{"compound": "Ag1 As1 O4 Sr1", "space_group": "Cmcm, No. 63", "system": "Si incorporated on the As sublattice (Si_As)", "method": "r2SCAN with HSE06 band edges", "remark": "further charges may be stable", "zero-phonon line energy E_ZPL for capture of an electron by the defect with charge 0 [eV]": 1.95, "Franck–Condon relaxation energy on electron trapping by the 0 charge state [eV]": 1.00, "mean energy of the phonons coupled to electron capture by a center of charge 0 [meV]": 59, "HR factor S, lower limit (e⁻ capture, charge state 0)": 16.9, "classical electron capture barrier ΔEb (initial charge 0) [eV]": 0.22, "photoluminescence peak energy for radiative recombination of a conduction-band electron with the defect in charge state 0 [eV]": 0.95}